DFT results

compound & system & theory & remark & result \\
\hline
a free-standing (100) film of 6 cation layers cut from monoclinic (P21/c) HfO2 & with 1 H2O taken up on each face per 27 Å² cell & r2SCAN+rVV10 & this method missed its lab check & surface energy (mean of both faces, relative to the crystal and free H2O at 0 K) 0.97 J/m²; energy change from the bare film (per H2O taken up, negative if favorable) -2.097 eV \\
amorphous Al2O3 surface with an OH density of 7.2 nm⁻² & reaction Mo(MeCp)(CO)2(NO) → Mo(MeCp)(CO)(NO)* + CO (Mo(MeCp)(CO)2(NO) = dicarbonyl(methylcyclopentadienyl)(nitrosyl)molybdenum) at a full inhibitor layer of acetylacetone (enol) (bound by Hacac + OH* → C5H7O2* + H2O; 3.6 per nm²), 1.11 nm² periodic slab model & HSE06-D3(BJ)//r2SCAN+rVV10 & not checked against measurements; a surface atom is drawn up, over an unknown barrier; an unconfirmed saddle; one patch of a glass that a learned potential made; the slab has a lower form & transition-state energy (relative to the separated reactants) 2.02 eV; activation barrier (from the adsorbed state) 2.67 eV; shift of the transition-state energy by the inhibitor (inhibited less uninhibited surface, each at its best site) 1.89 eV \\
interstitial hydrogen in amorphous gallium zinc oxide (Ga:Zn = 5:1) & 174-atom model no. 8 & DFT-r2SCAN & a learned potential made the glass; not checked against measurements; the RPA puts such levels lower in energy & transition level below conduction band (+1/-1, between each charge's most stable site, counting only the hydride at -1) -0.43 eV; transition level below conduction band (+1/-1, between each charge's most stable site) -0.35 eV \\
aluminum arsenide & C replacing Al, charge state -1, free-carrier scattering neglected, defect concentration 1 × 10²⁰ cm⁻³ & HSE06 (partly with r2SCAN force constants) + T-matrix and Boltzmann transport & the same calculation in r2SCAN missed its lab check on dopants that give free carriers; the defect's scattering is probably a little low; from a small supercell, whose images affect the defect strongly; the force constants are rough & reduction of the lattice thermal conductivity at 300 K 59 %; added thermal resistivity at 300 K 14 m K/kW \\